Computed values

crystal & symmetry & system & theory & longitudinal modulus, as AMSET was given it [GPa] \\
\hline
AlAs2CsS4Se & P1 & temperature: 300, carriers: electrons, doping: 19 & DFT-r2SCAN & 26 \\